DFT results

Ir₂ZrSc in Cmmm
functional: WC
density of electronic states g(E) within roughly 0.2 eV on either side of the Fermi level: 0.533 states/eV per atom
Fermi-surface average of v_F: 5.332 10⁵ m/s

Au3SnBi2 in I4/mmm
functional: DFT-r2SCAN
density of electronic states g(E) within roughly 0.2 eV on either side of the Fermi level: 0.448 states/eV per atom

AlW in P4/nmm
functional: DFT-PBEsol
density of electronic states g(E) within roughly 0.2 eV on either side of the Fermi level: 0.476 states/eV per atom
Fermi-surface average of v_F: 4.552 10⁵ m/s
Drude ħω_p (rms average over x, y and z): 4.499 eV
basal-plane Drude plasma energy ħω_p: 5.043 eV
Drude plasma frequency for light polarized along c: 3.140 eV
directionally averaged resistivity–mean free path product: 13.56 10⁻¹⁶ Ω m²

Fe₂MnGd₂ in Immm, at 2.5 GPa
functional: v2-sregTM
remark: doubtful: the cells may be in different spin or electronic states, so their differences needn't come from the stated change
density of electronic states g(E) within roughly 0.2 eV on either side of the Fermi level: 1.082 states/eV per atom
degree of spin polarisation around E_F: 1.52 %
max. atomic spin moment m_s: 6.983 μ_B

HfZrSe3Te in P3m1, -2.25% uniaxial strain along [1-100], other dimensions held
functional: HSE06+D3(BJ)
density of electronic states g(E) within roughly 0.2 eV on either side of the Fermi level: 0.137 states/eV per atom
strain-induced change in total energy: 4.798 meV per atom
uniaxial tensile stress (negative in compression): -2.800 GPa

B2 AlPd, -1.2% (001) biaxial strain
functional: DFT (LDA)
density of electronic states g(E) within roughly 0.2 eV on either side of the Fermi level: 0.312 states/eV per atom
Fermi-surface average of v_F: 10.48 10⁵ m/s

VTiSiC3 in P3m1, at 3 GPa
functional: DFT-r2SCAN
density of electronic states g(E) within roughly 0.2 eV on either side of the Fermi level: 0.394 states/eV per atom

HfTa2CN2 in I4mm
functional: DFT-HSE06
density of electronic states g(E) within roughly 0.2 eV on either side of the Fermi level: 0.226 states/eV per atom